Formula	Case	Functional	Remark	Core-level Hf 4f7/2 binding energy (from the vacuum level of the adsorbate-free surface, calibrated to one measured line) [eV]
OH-terminated m-HfO2(-111) (terminal OH: 2.3 nm⁻², bridging OH: 2.3 nm⁻²)	surface Hf atom (bonded to 6 O, and to Cl of the adsorbate; 1.8 Å below the adsorbate-free surface's top heavy atom) beside intact adsorbed AlMe2Cl, coverage 0.76 per nm²	PBEsol ΔSCF on r2SCAN+rVV10 geometries	its lab check passed, but had no case like this; its calibration, in a metal, may not carry over; less sure for a transition metal in a compound	21.07